Simulation summary

Within r²SCAN+rVV10, a slab model of the orthorhombic Pca21 Hf0.5Zr0.5O2 (011) surface (free-standing, 8 cation layers) (polarization along c, alternating Hf and Zr planes, 1 F⁻ adsorbed on the positive surface and as many H⁺ on the negative surface per 37 Å² cell) (remark: the same calculation in HSE06 missed its lab check; sensitive to the arrangement of H; the k-mesh can miss a band edge) is found to have a bulk-referenced ionization potential of the positively polarized surface of 8.62 eV and an IP (bulk VBM, P⁻ surface) of 6.14 eV.

a vacuum-separated HfO2 (111) slab containing 3 cation layers and constructed from the monoclinic structure (space group P21/c) (bare slab, in-plane cell relaxed, areas from the unrelaxed cell) was studied in HSE06 on r²SCAN+rVV10 geometries (remark: not checked against measurements; the k-mesh can miss a band edge), where its IP (average of both sides) equals 7.98 eV, its mean electron affinity of the two faces equals 2.18 eV and its calculated VBM–CBM gap (counting any surface states) equals 5.80 eV.

a vacuum-separated ZrO2 (100) slab containing 6 cation layers and constructed from the monoclinic structure (space group P21/c) (under +1.5% biaxial strain, clean surfaces) was studied in one-shot HSE06 on r²SCAN+rVV10 orbitals and geometries (remark: this method missed its lab check; the k-mesh can miss a band edge), where its average bulk-referenced IP of the two surfaces equals 8.56 eV.